First-principles data

compound  symmetry  system  theory  remark  γ<sub>surf</sub> [J/m²]
Zn5SeTe4  I-4m2  (100) surface, 6.4 Å film  PET-MAD-S 1.6 (machine-learned potential)  -  0.39
AuSn<sub>3</sub>Sb (001)  P2<sub>1</sub>/c, No. 14  17.8 Å film  r2SCAN+rVV10  doubtful: it includes the strain energy of another functional's geometry  0.47
ZnAlAsSe (11-20)  R3m, No. 160  4.0 Å film  r2SCAN meta-GGA  -  0.52
Nb<sub>2</sub>CrFe<sub>3</sub> (10-10)  P6<sub>3</sub>/mmc, No. 194  12.5 Å film  MACE-MPA-0 (machine-learned potential)  -  2.50
Y<sub>3</sub>CuZn<sub>2</sub> (101)  P4/mmm, No. 123  9.9 Å film  PET-OMAD-S (machine-learned potential)  -  1.23
KGa (001)  Pnma, No. 62  12.7 Å film  r2SCAN meta-GGA  -  0.36
LaRh2Si2  I4/mmm  (100) surface, 8.2 Å film  WC  doubtful: it includes the strain energy of another functional's geometry  1.78
L21-TiNi<sub>2</sub>Al (110)  -  8.2 Å film  DFT (PBEsol)  -  2.04
CaPt2AlSi  P4/nmm  (100) surface, 12.4 Å film  optB88-vdW  doubtful: it includes the strain energy of another functional's geometry  1.26
SrSnS2  Cm  (010) surface, 5.9 Å film  optB86b-vdW  doubtful: it includes the strain energy of another functional's geometry  0.39
PdZrAs<sub>2</sub> (100)  P4/nmm, No. 129  3.9 Å film  r2SCAN+D3(BJ)  -  1.36
CaRuAsF  P4/nmm  (100) surface, 8.1 Å film  DFT (PBEsol)  -  1.37
Hf<sub>2</sub>N<sub>2</sub>Se (010)  Immm, No. 71  12.3 Å film  r2SCAN+D3(BJ)  doubtful: it includes the strain energy of another functional's geometry  1.26
SrAuP (001)  P2<sub>1</sub>3, No. 198  9.8 Å film  HSE06 hybrid DFT  -  0.76
CaFeNiSi<sub>2</sub> (100)  I-4m2, No. 119  9.7 Å film  r2SCAN meta-GGA  doubtful  1.55
MgY<sub>6</sub>Ru<sub>5</sub> (001)  Immm, No. 71  14.4 Å film  r2SCAN+SOC  doubtful: it includes the strain energy of another functional's geometry  1.66